At the HSE06 hybrid DFT level, B on Ga's site next to Li on Ga's site in wurtzite GaN (P63mc) (charge -1, spin 1/2, about C1 symmetry, nucleus: Ga with 4 N at 1.92 to 2.02 Å, 2.02 Å from the atom with the most spin) (remark: the isotropic part lacks core polarization) shows a ⁶⁹Ga A-tensor eigenvalue of least magnitude of -82.7 MHz, a ⁶⁹Ga A-tensor eigenvalue of intermediate magnitude of -87.7 MHz and a largest-magnitude principal value of the ⁶⁹Ga hyperfine tensor of -93.0 MHz.
At the HSE06 hybrid DFT level, antimony on the gallium site in beta-Ga₂O₃ (charge +1, spin 1/2, on the Ga site with 6 O at a mean 2.00 Å, about Cs symmetry, nucleus: Ga with 4 O at 1.82 to 1.85 Å, 3.42 Å from the atom with the most spin, mean of 2 alike) (remark: this charge is never the stable one; the isotropic part lacks core polarization) shows a ⁶⁹Ga A-tensor eigenvalue of least magnitude of 61.8 MHz, a ⁶⁹Ga A-tensor eigenvalue of intermediate magnitude of 61.9 MHz and a largest-magnitude principal value of the ⁶⁹Ga hyperfine tensor of 69.5 MHz.